{"compound": "monoclinic AlAs2GaIn2P2", "space_group": "Cm, monoclinic", "method": "DFT (PBE)", "energy per atom referenced to the Pm-ordered phase with 62% unlike pairs [meV atom⁻¹]": 5.818}